At the r2SCAN level, rhombohedral ordered HgSe₀.₇₅S₀.₂₅ in R3m shows a mean atomic volume of 28.6 A^3/atom.
According to r²SCAN+U, the (0001) surface plane of geikielite (MgTiO₃) has a surface energy of 1.21 J m-2.